Simulation summary

| crystal | symmetry | method | result | experimental value |
|---|---|---|---|---|
| YO(OH) | Pm | r²SCAN+rVV10, averaged at 300 K | mean hole effective mass m_h* 1.63 m0 | - |
| K2LaBiTe4 | P2/m | a calculation of effective masses (r²SCAN on HSE06's structure, without spin-orbit coupling) | mean hole effective mass m_h* 0.91 m0; lowest hole effective mass in any crystal direction 0.41 m0; m_h* along the heaviest direction 4.31 m0; hole density-of-states effective mass 1.31 m0; splitting between the top two valence bands at the VBM 0.08 eV; minimum energy spacing between the highest and second-highest valence bands near the band edge 0.02 eV | - |
| chalcopyrite AlCuS2 | - | r²SCAN, averaged at 300 K | mean hole effective mass m_h* 1.60 m0 | hole mass 1.1 m_e (single crystal, heavy holes, topmost valence band V1, from exciton translation mass 1.0-1.3, exciton reflectivity analysis) |